DFT results

| Formula | Space group | Case | Method | Result |
|---|---|---|---|---|
| FeSi-type AlPd | - | point defect Mg<sub>Pd</sub>, sublattice concentration 1/16 | r2SCAN meta-GGA | lattice constant a 4.887 Å; mean distance from the doped site to its 13 nearest neighbours 2.839 Å; change in volume per atom 1.379 % |
| NbNiPZr | P2<sub>1</sub>/m, #11 | - | r2SCAN meta-GGA | lattice constant a 5.148 Å; lattice constant b 3.567 Å; lattice constant c 7.214 Å |
| Cs2SeF4Cl2 | I4/m | - | DFT (PBEsol) | lattice constant a 7.239 Å; lattice constant c 9.765 Å |
| Cd4SnSe5 | C2/m | Bi substituting for Cd (site 1 of 2), 1 in 12 | r2SCAN meta-GGA | lattice constant a 7.092 Å; lattice constant b 4.093 Å; lattice constant c 16.87 Å; mean distance from the doped site to its 6 nearest neighbours 2.928 Å; change in volume per atom 1.983 % |